Q: What does r²SCAN give for hexagonal LaRh4H6 in P-6m2, no. 187?
A: The density is 8.37 g/cm³, the energy above competing phases is 191 meV/atom, the cohesive energy is 3.81 eV/atom and the states at Fermi level is 0.44 per eV per atom.